Calculated properties

Within RPBE, C_i in bcc W at the asymmetric Σ75 GB (3 $\bar{4}$ 0)/(2 $\bar{1}$1 10), 52.2° (number 17 of 135 candidate sites, most stable first, ranked by a machine-learned force field, solute areal density 0.66 nm⁻²) (remark: not checked against measurements) is found to have a segregation energy from its most stable site in bulk W (negative if bound) of -2.12 eV.